MgAl₃ON₃ in Pmn2₁
functional: HSE06
theoretical direct band gap: 4.60 eV
D_calc: 3.13 g/cm^3
energy above the lowest-energy combination of other phases: 129 meV per atom